compound	symmetry	case	method	remark	result
O-site N dopant in amorphous InGaZnO (In/Ga/Zn = 3/1/2)	-	O site, original bond lengths Ga–O 1.88 Å, Zn–O 2.01 Å, In–O 2.10 and 2.16 Å	HSE06 (relaxed in HSE06)	a learned potential made the glass; not checked against measurements, and a related check on crystals missed; the RPA puts such levels lower in energy; one site in one model; may include the glass's own relaxation	transition level ε(+/-) measured down from the CBM 0.45 eV
single Sn-for-Ru substitution in the uppermost atomic plane of Ru(0001)	-	-	r2SCAN+rVV10 on rescaled rev-vdW-DF2 geometries	the same calculation in rev-vdW-DF2 missed its lab check on pure metals	substitution energy E<sub>sub</sub> (Sn from solid α-Sn, Ru to solid Ru) -1.92 eV; solute segregation energy (zero at the corresponding site 4.2 Å deep, negative where this site is more stable) -2.65 eV
Hf<sub>0.5</sub>Zr<sub>0.5</sub>O<sub>2</sub> + 6.25 at.% Ti (cation basis), orthorhombic Pbca, antipolar	-	on a (001) polar-phase template at -1% epitaxial strain, in its own energetically favored orientation, one Hf<sub>15</sub>Zr<sub>15</sub>Ti<sub>2</sub>O<sub>64</sub> quasirandom configuration	DFT-LDA	not checked against measurements	energy relative to the polar o-phase (Pca2_1) film -19.3 meV per formula unit
Cd + In system (two neutral atoms in free space)	-	lowest-lying state found, taken as positive with the positive pole at In	scalar-relativistic r2SCAN	-	μ(R = 0.8 Å) 0.38 D; μ(R = 0.9 Å) -0.02 D; μ(R = 1 Å) 0.41 D; μ(R = 1.1 Å) -0.01 D; μ(R = 1.2 Å) 0.21 D; μ(R = 1.3 Å) 0.13 D
C<sub>4</sub>H<sub>13</sub>N<sub>3</sub> molecule in water	-	singlet; ligand, in any protonation state: diethylenetriamine	ωB97M-V/SMD//B3LYP-D4 with no outer waters	-	most negative IAO atomic charge among the donor atoms -0.73 e; q<sub>IAO</sub>(most positive H) 0.298 e
wurtzite AlN with Li on 8.33% of the cation sites and Ta on 8.33% of the cation sites	-	stress-free, one quasi-random Al40Li4Ta4N48 cell, single domain	HSE06 hybrid DFT	not checked against measurements	C<sub>11</sub> 340 GPa; C<sub>12</sub> 136 GPa; C<sub>13</sub> 110 GPa; C<sub>33</sub> 238 GPa; C<sub>44</sub> 107 GPa
a shorted capacitor of wurtzite Al0.67Sc0.33N (0001) between Pt(111) electrodes	-	8 cation planes thick, ordered alloy with zigzag chains of the rarer cation, at -1% biaxial strain, fcc Pt strained to fit the film, abrupt single-domain model	TASK on r2SCAN+rVV10 geometries	the same calculation in HSE06 missed its lab check	φ<sub>Bn</sub> at the interface where P points from the electrode into the film 2.50 eV; electron Schottky barrier height with polarization pointing toward the interface 2.87 eV; hole Schottky barrier height with polarization pointing away from the interface 1.62 eV; depth of the valence-band maximum below the electrode Fermi level (P toward the interface) 1.25 eV
Ga<sub>2</sub>O<sub>3</sub> in the amorphous phase	-	Ga atom (bonded to 4 O; 2.36 Å from the defect) at interstitial H (charge -1; as a hydroxyl; nearest metals Ga at 2.4 Å, Ga at 2.4 Å, Ga at 2.8 Å, Ga at 3.0 Å and Ga at 3.3 Å)	LAK on r2SCAN geometries	such values missed their lab check; a learned potential made the glass; metals trap two of the electrons, and in HSE06 such forms are almost never as stable as charge +1; includes a lasting rearrangement of the glass	⁷¹Ga quadrupole coupling C_Q (eQV_zz/h) -14.8 MHz
outward diffusion of O at the Si-terminated C54-TiSi2(111) surface	-	axes a < b < c, the most weakly bound atom of an adsorbed layer of 10.3 O atoms/nm² (7 per cell), with the others left on the surface, from its most stable site up to 2.15 Å deep to that on the surface	rev-vdW-DF2	not checked against measurements; the clean surface is partly reconstructed; metastable, as a structure with another adatom moved lies lower	overall energy barrier without zero-point correction 2.16 eV; ZPE(TS) − ZPE(IS) 0 eV; prefactor of the rate constant at 300 °C 5.1e+12 s⁻¹
β-Ga2O3 (C2/m) with Cl on 2.78% of the O sites (1.6×10²¹ cm⁻³)	-	periodic array of neutral dopants, site beside 3 Ga (1 of them tetrahedral), at the undoped r2SCAN lattice, second-lowest competing form, moved to the site beside 3 Ga (2 of them tetrahedral), site symmetry m	r2SCAN meta-GGA	not checked against measurements	energy relative to the preferred form with site symmetry m 0.82 eV; average distance from Cl to its nearest neighbors 2.274 angstrom; smallest first-neighbour distance around chlorine 2.251 angstrom; length of the longest bond between chlorine and its nearest neighbours 2.319 angstrom; distance of Cl from the ideal lattice position 0.14 angstrom
monoclinic HfO<sub>2</sub> (hafnium oxide)	P2<sub>1</sub>/c, No. 14	baddeleyite structure, a < b < c, β = 100°, (101)[010] shear, all other stress components relaxed	r2SCAN meta-GGA	-	length of the most stretched Hf–O bond at 15.8% shear strain 2.601 angstrom; length of the most stretched Hf–O bond at 16.5% shear strain 2.643 angstrom; length of the most stretched Hf–O bond at 17.5% shear strain 2.713 angstrom
wurtzite Al0.83Sc0.17N with Gd on 12.5% of the cation sites	-	stress-free, one quasi-random Al34Sc8Gd6N48 cell, single domain	DFT (PBEsol)	not checked against measurements	C<sub>11</sub> 270 GPa; C<sub>12</sub> 141 GPa; C<sub>13</sub> 123 GPa; C<sub>33</sub> 214 GPa; C<sub>44</sub> 86 GPa
amorphous In-Zn oxide (In:Zn = 1:3)	-	O atom (bonded to 1 In and 3 Zn; 3.05 Å from the defect) at an O vacancy (charge +2; the missing O was bonded to 1 In and 3 Zn; nearest metals Zn at 1.9 Å, In at 2.6 Å, Zn at 2.7 Å, Zn at 2.7 Å and Zn at 3.1 Å)	r2SCAN meta-GGA	such values missed their lab check; a learned potential made the glass	¹⁷O quadrupolar coupling constant C_Q -2.14 MHz; quadrupolar asymmetry 0.57
InGaZnO<sub>4</sub> in the amorphous phase	-	Zn atom (neighbours O at 1.89, 1.96 and 2.11 Å; H at 1.59 Å; nearest metal Ga at 2.92 Å; 1.59 Å from the defect) at interstitial H (charge -1; as H on metal; nearest metals Zn at 1.6 Å, In at 1.9 Å, Zn at 2.6 Å, Ga at 3.0 Å and In at 3.3 Å)	LAK on r2SCAN geometries	such values missed their lab check; a learned potential made the glass; usually not the lowest form at this charge	C_Q (e²qQ/h) of ⁶⁷Zn 26.2 MHz; quadrupolar asymmetry 0.87
a-InGaZnO (In:Ga:Zn = 4:1:1)	-	In atom (neighbours O at 2.07, 2.17, 2.21 and 2.24 Å; nearest metal Zn at 2.91 Å; 2.64 Å from the defect) with the most spin in its sphere at an O vacancy (charge +1; the missing O was bonded to 3 In and 2 Zn; nearest metals In at 2.4 Å, Zn at 2.4 Å, In at 2.5 Å, Zn at 2.5 Å and In at 2.6 Å)	LAK on r2SCAN geometries	a learned potential made the glass; it may ionize in a larger cell; this form is never the stable one in HSE06	s contribution to the local spin moment in the PAW sphere 0.129 electrons; l = 1 projected spin population in the atom's PAW augmentation sphere 0.071 electrons; d-orbital spin population in the atom's PAW sphere -0.002 electrons
non-crystalline TiO<sub>2</sub> with 4.1 surface OH groups per square nanometer	-	reaction HfI4 → HfI3* + I*, 1.46 nm² periodic slab, gas held at 10 Pa	transition-state theory on optB88-vdW//r2SCAN+rVV10	r2SCAN+rVV10 missed its lab check on sticking probabilities; one patch of a glass that a learned potential made; with estimated vibrations	common logarithm of the forward reaction rate coefficient (per second, from the adsorbed state) at 250 °C 5.2
polar orthorhombic (Pca21) ZrO2 with Lu on 12.5% of the cation sites and compensating vacancies on 3.12% of the O sites	-	stress-free, one quasi-random Zr28Lu4O62 cell	DFT (PBEsol)	not checked against measurements; uncertain, as one strain is very soft	VRH bulk modulus 200 GPa; shear modulus (Voigt–Reuss–Hill average) 81 GPa
Zn-doped antipolar orthorhombic Pbca ZrO<sub>2</sub> with 3.12% Zn on the cation sites and 1.56% charge-compensating O vacancies on the O sites	-	fully relaxed Zr<sub>31</sub>ZnO<sub>63</sub> supercell, one special quasi-random structure	r2SCAN+rVV10	-	ECN(Zn) 5.8; average bond length l<sub>av</sub> of Zn 2.144 angstrom; ECN(Zr) 6.8; average bond length l<sub>av</sub> of Zr 2.146 angstrom; ECN(O) 3.4; average bond length l<sub>av</sub> of O 2.144 angstrom
wurtzite-structure GaN with 41.7% of its cation sites occupied by Sc	-	(0001) thin film, 0% epitaxial strain, one Ga<sub>28</sub>Sc<sub>20</sub>N<sub>48</sub> SQS supercell, lowest unconstrained path found for ferroelectric switching of 48 f.u.	HSE06 on r2SCAN+rVV10 geometries	-	calculated band gap (at the transition state) 3.50 eV
gas-phase dissociative electron attachment e⁻ + PCl2(SMe) → PCl(SMe)⁻ + Cl	-	-	r2SCAN-D4//ωB97X-D3(BJ)	not checked against measurements	thermochemical threshold at 0 K 1.59 eV
NbH3Cp2 adsorbed on Si-terminated NbSi2(10-12)	-	-	RPBE//rev-vdW-DF2	the same calculation in rev-vdW-DF2 missed its lab check	ΔE<sub>ads</sub> (negative for stable adsorption) -0.16 eV; energy of formation from Nb(s), CH<sub>4</sub>(g) and H<sub>2</sub>(g) 12.07 eV
the gas-phase dissociative electron attachment e⁻ + Si(SiH3)Cl → SiCl⁻ + SiH3	-	-	r2SCAN-D4//ωB97X-D3(BJ)	not checked against measurements	thermochemical threshold at 0 K 0.88 eV
polar orthorhombic Hf<sub>0.5</sub>Zr<sub>0.5</sub>O<sub>2</sub> (space group Pca2_1) with 12.5% of the cations replaced by In and 12.5% by Ta	-	cell relaxed to zero stress, single Hf<sub>12</sub>Zr<sub>12</sub>In<sub>4</sub>Ta<sub>4</sub>O<sub>64</sub> SQS, all units switched together through Pbcm, oxygen penetrating the cation planes	r2SCAN meta-GGA	the same calculation in r2SCAN+rVV10 missed its lab check; real films switch at far lower fields	intrinsic E<sub>c</sub> from the steepest slope of the path (forward) 18.0 MV/cm; backward-switching intrinsic E<sub>c</sub>, from the steepest gradient of the energy–polarization path 16.3 MV/cm
HF<sub>2</sub>⁻ attack on SiH(SiH<sub>3</sub>)<sub>2</sub>-H (a cluster representing silicon) with Si–H cleavage in water	-	explicit solvation by 3 further H2O, 1 mol dm⁻³ etchant, by an associative mechanism	LC-ωPBE-D3(BJ)/SMD//B3LYP-D4	this method missed its lab check; the change with temperature is unreliable	common logarithm of the transition-state theory (TST) rate per bond per second in 1 molar etchant at 80 °C -0.8
amorphous Si<sub>3</sub>N<sub>4</sub> surface with 4.3 NH<sub>2</sub> nm⁻² and 4.3 NH nm⁻²	-	reaction Mo(CO)6 → MoC6O6(NH2)* (in which the surface's Si-N bond parts, with what it took from the surface in brackets) at a full inhibitor layer of trichloro(propyl)silane (bound by Si(nPr)Cl3 + H* → SiC3H7Cl2* + HCl; 2.6 per nm²), 1.16 nm² of surface per supercell	ωB97M-V//r2SCAN+rVV10	not checked against measurements; a higher saddle may lie on the way; an unconfirmed saddle; its edge-sharing tetrahedra may be unusually reactive; one patch of a glass that a learned potential made; the slab has a lower form	TS energy relative to separated reactants 2.74 eV; ΔE‡ (from the adsorbed state) 3.42 eV; ΔE<sub>TS</sub> = E<sub>TS</sub>(with inhibitor) − E<sub>TS</sub>(without inhibitor), best site on each surface 1.58 eV
Rh (fcc) Σ=3 asymmetric tilt boundary, GB planes (11-1)/(-1-15), rotation axis [1-10]	-	-	RPBE	not checked against measurements	work of separation 2.90 J/m²
CH<sub>3</sub>C(CH)NC(CH<sub>3</sub>)(O)NC(CH<sub>2</sub>)CH<sub>2</sub>* → CH<sub>3</sub>C(CH)NC(CH<sub>3</sub>)NC(CH<sub>2</sub>)CH<sub>2</sub>* + O* on Cu(111)	-	-	r2SCAN+rVV10//rev-vdW-DF2	the same calculation in rev-vdW-DF2 missed its lab check	activation energy from the adsorbed reactant 0.36 eV
amorphous In-Ga-Zn oxide (In:Ga:Zn = 10:1:1)	-	105 O atoms, defect-free, quenched sample 2	LAK on r2SCAN geometries	such values missed their lab check; a learned potential made the glass	mean abs(C_Q) of O-17 over all sites 2.86 MHz; ¹⁷O QCC C_Q (mean magnitude over the 36 oxygen atoms coordinated to 3 metal centers) 4.22 MHz; ¹⁷O QCC C_Q (mean magnitude over the 69 oxygen atoms coordinated to 4 metal centers) 2.15 MHz
the reaction SiH2N(CH3)2* → N(CH3)2* + SiH2* on Ru/Si-terminated CsCl-type RuSi(110)	-	-	optB88-vdW//rev-vdW-DF2	not checked against measurements	ΔE of reaction with adsorbates at infinite separation 0.95 eV
dissociation of AlH(AsH<sub>3</sub>) into Al(AsH<sub>3</sub>) and H in the gas phase	-	-	r2SCAN-D4//ωB97X-D3(BJ)	not checked against measurements; the neutral has a lower form	D_0 2.84 eV
O vacancy holding one H in amorphous Ga-Zn oxide (Ga:Zn = 5:1)	-	Ga–H–Ga bridge in charge state +1, bonds of 1.58 and 1.76 Å, min. H···O separation 2.29 Å	r2SCAN meta-GGA	a learned potential made the glass; this method's wavenumbers just missed their lab check	maximum harmonic vibrational wavenumber of H 2055 1/cm; Bader charge of H -0.48 e
(110)-oriented silicon in which every top surface atom carries one H atom	-	etch step (*Si)(*SiH)2SiH + HBr(g) → (*Si)(*SiH)SiHBr + *SiH2 (HBr breaking the Si-Si chain bond), simulation box with 1.25 nm² in-plane area	r2SCAN+rVV10	this method missed its lab check on barriers	intrinsic activation barrier (referenced to the adsorbed reactants) 1.59 eV; barrier height relative to the separated reactants 1.43 eV; E<sub>a</sub> (reverse) 1.33 eV; overall activation barrier ΔE‡ (largest uphill difference between any state and a subsequent one) 1.59 eV